zinc-blende boron phosphide [F-43m, cubic], Zr atom occupying a B lattice site by DD-RSH-CAM (remark: unreliable, as a larger cell changes the relaxation energy greatly; this method missed its lab check on levels) => ⟨ħω⟩ (h⁺ capture, initial q = 0) 24 meV
aqueous conversion of [Ta(C4H4O6)(OH)3(H2O)] (distorted octahedral, singlet, ligand bound by 1 alcohol O and 1 carboxyl O, protonated at alcohol O and carboxyl O) to [Ta(C4H3O6)(OH)2(H2O)] (octahedral, singlet, ligand bound by 1 alcohol O and 2 carboxyl O, protonated at alcohol O), balanced by liquid water; ligand, in any protonation state: L-tartrate by PBE0-D3(BJ)/SMD//B3LYP-D4 with no outer waters (remark: not checked against measurements) => ΔG° at 25 °C 36.7 kJ mol⁻¹
CO adsorbed on Si-terminated C54-TiSi2(111) precovered with 13.2 Si per nm², 1.36 nm² cell by rev-vdW-DF2 (remark: the surface itself rearranges; the search may have missed a lower arrangement of the layer) => q<sub>ads</sub> (Bader) -2.45 e, adsorbate-induced work function change -0.02 eV, top harmonic vibrational frequency of the adsorbed species 1006 cm-1
P42/nmc ZrO<sub>2</sub> containing 3.12 cation% Al, 3.12 cation% Y and compensating vacancies on 1.56% of O sites, unstressed, disorder represented by a single Zr<sub>30</sub>AlYO<sub>63</sub> quasirandom cell by r²SCAN (remark: not checked against measurements) => shortest axis of the pseudocubic unit cell 5.095 Å, median of the three pseudocubic lattice parameters 5.095 Å, longest cell edge in the pseudocubic setting 5.216 Å
monoclinic ZrO<sub>2</sub>(-111), hydroxylated (4.5 bridging OH per nm²), reaction O-H* + Ru(EtCp)2 → O-Ru(EtCp)* + EtCpH (Ru(EtCp)2 = bis(ethylcyclopentadienyl)ruthenium) at a full inhibitor layer of butanal (bound by butanal + H* → C4H9O*; 3.0 per nm²), less one molecule per cell,, 1.33 nm² of surface per supercell by ωB97M-V//r²SCAN+rVV10 (remark: not checked against measurements; the separated products may be too high) => E(separated products) − E(separated reactants) 1.71 eV
detachment of acac from BH in BHOC(CH<sub>3</sub>)(CHC(CH<sub>3</sub>)(O))* on Mo(110), with both fragments remaining adsorbed, acac: acetylacetonate by harmonic transition-state theory on RPBE//rev-vdW-DF2 => log10 k<sub>f</sub>(200 °C) in s⁻¹ 2.0, log10 k<sub>f</sub>(300 °C) in s⁻¹ 3.9, log10 k<sub>f</sub>(400 °C) in s⁻¹ 5.3, log10 of the reverse rate constant in s⁻¹ at 300 °C, per site at unit coverages 2.4
gas-phase reaction MoO3 → MoO2 + O by a collision-limit estimate on PBE0-D3(BJ) (remark: not checked against measurements) => log₁₀ of the upper-bound high-pressure-limit rate coefficient in s⁻¹ at 200 °C -43.5, log₁₀ of the upper-bound high-pressure-limit rate coefficient in s⁻¹ at 300 °C -32.8, log₁₀ of the upper-bound high-pressure-limit rate coefficient in s⁻¹ at 400 °C -25.3
the reaction C2H5* → CH3* + CH2* on Al/Ir-terminated IrAl(110) by r²SCAN+rVV10//rev-vdW-DF2 (remark: not checked against measurements) => reaction energy for separately adsorbed reactants and products 0.29 eV
hydroxylated α-cristobalite SiO<sub>2</sub>(101) (single silanols, 4.9 OH/nm²), C atom (in C4H12N2Sn; bonded to 3 H and N; C-N 1.44 Å) of the adsorbed product of the step O-Sn(NMe2)3* + H → O-Sn(NMe2)2* + HNMe2 (earlier: Sn(NMe2)4 binds at O-H and loses NMe2 as HNMe2), adsorbed at a surface density of 0.61 × 10¹⁴ per cm² by r²SCAN on r²SCAN+rVV10 geometries (remark: the product may have lower forms) => C Bader charge (ground state) 0.36 e, final-state Bader charge of C, including the core-hole charge -0.73 e, Bader electrons gained by the adsorbate upon core-hole creation (overestimates the charge transfer) 0.14
RhSi [Pnma], (001) surface, outer planes as cut: Rh/Rh/Si/Si at depths of 0.0/0.6/1.5/2.3 Å, axes: 5.6 × 3.1 × 6.4 Å by rev-vdW-DF2 (remark: not checked against measurements) => surface energy (at mid-range chemical potentials) 3.0 J m-2, surface energy (Si-poor limit) 2.5 J m-2, surface energy (Si-rich limit) 3.4 J m-2
silicon (Si), complex formed by a substitutional C atom and a substitutional Bi atom, charge +1, atom: Bi with 1 C at 2.40 Å and 3 Si at 2.66 Å, part of the defect by r²SCAN ΔSCF (remark: such values missed their lab check, which had only other elements; one k-point can split like atoms by about 0.3 eV; the frozen core may make Bi's shifts too large) => Bi 4f core-level shift with respect to Bi_Si in the +1 charge state 0.25 eV, Bi 4f initial-state CLS vs. Bi_Si (q = +1) 0.28 eV, final-state contribution to the Bi 4f core-level shift relative to Bi on the Si site in charge state +1 -0.03 eV
reaction Ir(EtCp)(cod)* → Ir(cod)* + (EtCp)* on Si-terminated IrSi(011) (axes b < a < c), cod: 1,5-cyclooctadiene by rev-vdW-DF2 (remark: the barrier may be far too high, as the path may not begin at the reactant's lowest pose; DFT didn't follow the whole path) => d(Ir–C) at the transition state for the bond being cleaved 2.36 Å, TS imaginary mode frequency with a frozen slab (absolute value) 60 cm-1, net atomic Bader charges summed over the adsorbate in the transition state -0.50 e, ΔE<sub>ZPE</sub>‡ for the forward reaction -0.07 eV
aqueous cleavage of the As-O bond of As(OH)2-OAs(OH)2 (a cluster model of the native oxide of a III-V compound of As) by acid hydrolysis with H3O⁺, 3 additional explicit water molecules, 1 M etchant, associative mechanism by r²SCAN-D4/SMD//B3LYP-D4 (remark: this method missed its lab check; in ωB97M-V/SMD it lies below a neighboring minimum, so is no barrier from that side; probably too high, as the hydronium must stay beside the bond) => free energy of the As–O bond-forming transition state TS1 relative to the isolated reactants at 25 °C 58.7 kJ mol⁻¹, ΔG(TS2, As–O cleavage + H transfer) vs. separated reactants at 25 °C 45.1 kJ mol⁻¹
interstitial molecular N<sub>2</sub> in amorphous InGaZnO<sub>4</sub>, site adjoining a void, optimized at q = 0 to molecular N<sub>2</sub>, one N with no M–N bond, the other with a 2.38 Å bond to Zn, ε<sub>F</sub> at the CBM, chemical potential from N<sub>2</sub> gas by HSE06 (relaxed in HSE06) (remark: a learned potential made the glass; not checked against measurements; without dispersion; one site in one model) => energy of formation for charge state 0 1.51 eV
La-doped rocksalt Ga<sub>0.75</sub>Sc<sub>0.25</sub>N with 2.08% of the cation sites substituted, unstressed, disorder represented by a single Ga<sub>35</sub>Sc<sub>12</sub>LaN<sub>48</sub> quasirandom cell by GGA-PBEsol (remark: not checked against measurements) => unit-cell parameter a 4.324 Å
gaseous AlCl2(OPh), name: dichloro(phenoxo)aluminium by r²SCAN-D4//ωB97X-D3(BJ) (remark: not checked against measurements) => vertical ionization potential 8.51 eV, adiabatic ionization energy (AIE) 8.16 eV, EA (adiabatic) 1.43 eV, vertical detachment energy of the anion 2.86 eV
cleavage of the Si–O bond by aqueous F⁻ in the Si(OH)<sub>2</sub>F-OSiH<sub>3</sub> cluster model of SiO<sub>2</sub>, 3 additional explicit water molecules, 1 M etchant, associative mechanism by ωB97M-V/SMD//B3LYP-D4 (remark: this method missed its lab check) => free energy of the pre-reaction complex with respect to the isolated reactants at 25 °C 10.7 kJ mol⁻¹, free energy of the Si–F bond-forming transition state TS1 relative to the isolated reactants at 25 °C 21.2 kJ mol⁻¹, G<sub>rel</sub> of the intermediate (adduct, 25 °C, separated reactants as reference) -0.9 kJ mol⁻¹, Gibbs energy at 25 °C of the second transition state, where the silicon–oxygen bond breaks, referenced to infinitely separated reactants 61.1 kJ mol⁻¹, ΔG(separated reactants → product complex) at 25 °C 9.2 kJ mol⁻¹
Si<sub>3</sub>N<sub>4</sub>(0001) (β phase, NH<sub>2</sub>: 6.0 nm⁻², NH: 6.0 nm⁻²), Si atom (in Cl2Si; bonded to 2 Cl, and to 2 N of the surface) of the adsorbed product of the step N-H* + N-SiCl3* → (N)2SiCl2* + HCl (earlier: SiCl4 binds at N-H and loses Cl as HCl), adsorbed at a surface density of 0.67 × 10¹⁴ per cm² by r²SCAN+rVV10 (remark: the product may have lower forms) => interatomic distance between bonded Si and Cl atoms 2.08 Å, shortest Si–N bond length to the surface 1.67 Å, d<sub>max</sub>(Si–N) to the surface 1.71 Å, vertical offset Δz from the highest non-H atom of the pre-adsorption surface 0.2 Å
Al2Sc [Fd-3m], interstitial Sc, Sc-Sc dumbbell on Sc's site, oriented about ⟨1-10⟩ by PBEsol + dilute-defect thermodynamics with r²SCAN vibrations (remark: not checked against measurements) => log10 c<sub>eq</sub> (per lattice site) at 400 °C, stoichiometric composition -33.3, log10 of the equilibrium defect concentration per lattice site at 400 °C with 0.2 at.% excess Al -37.9, log10 of the equilibrium defect concentration per lattice site at 400 °C with 0.2 at.% excess Sc -28.7
an isolated pair of neutral Si and Hf atoms, lowest electronic state found, head-on collision, by centre-of-mass energy by scalar-relativistic CCSD(T) (remark: not checked against measurements) => classical turning point at 300 eV 0.791 Å, classical turning point at 1000 eV 0.559 Å
Cu native-oxide surrogate, Cu<sub>2</sub>O(100) with 5.6 bridging OH per square nanometer, bis(ethylcyclopentadienyl)ruthenium adsorbed on a full inhibitor layer of bis(dimethylamino)dimethylsilane (bound by SiMe2(NMe2)2 + H* → SiC4H12N* + C2H7N; 1.4 per nm²), less one molecule per cell,, 1.43 nm² of surface per supercell by transition-state theory on optB88-vdW//r²SCAN+rVV10 (remark: not checked against measurements; with estimated vibrations) => Arrhenius activation energy for molecular desorption (250 °C) 1.32 eV, log10(k<sub>des</sub>/s⁻¹) for molecular desorption at 150 °C 2.4, log10(k<sub>des</sub>/s⁻¹) for molecular desorption at 250 °C 5.5, log10(k<sub>des</sub>/s⁻¹) for molecular desorption at 350 °C 7.5
Co(CO)<sub>3</sub>(NO) adsorbed on silicon-terminated CoSi<sub>2</sub>(111) after deposition of 16.1 at./nm² of silicon, slab area 1.12 × 10⁻¹⁴ cm² per cell by r²SCAN+rVV10//rev-vdW-DF2 (remark: the same calculation in rev-vdW-DF2 missed its lab check on clean surfaces; it binds differently on the clean surface) => adsorption energy relative to that on the clean surface (positive = destabilized) -0.63 eV
monoclinic HfO2 [P21/c], Zr migration by the interstitial mechanism, path: the lowest for long-range travel along one line, charge +2 by GGA-PBEsol (remark: a rival form or path lies close; not checked against measurements) => ΔP<sub>min</sub>, lowest principal value of the transition-state elastic dipole tensor less the orientational average of the ground-state one (P > 0 for expansion) 9.7 eV, intermediate principal value of the saddle-point elastic dipole tensor relative to the orientation-averaged ground state (positive = expansive) 13.3 eV, max. principal value of the migration dipole tensor, transition state minus orientational average of the ground state (> 0 for expansion) 15.8 eV
complex formed between WCl<sub>5</sub> and SiF(OSiH<sub>3</sub>)<sub>3</sub> in the gas phase before they react to yield WCl<sub>4</sub>F and SiCl(OSiH<sub>3</sub>)<sub>3</sub>, doublet; second reactant: a molecular model of a fluoride; surface modeled: silica by ωB97X-D3(BJ) => r_W–Cl (bond cleaved in the reaction) 2.32 Å, Mayer bond order of the reaction's scissile W–Cl bond 1.03, r_Si–F (bond cleaved in the reaction) 1.57 Å, Mayer bond order of the reaction's scissile Si–F bond 1.23, W-F bond distance (bond that forms during the reaction) 3.65 Å, W-F Mayer bond order (bond formed by the reaction) 0.00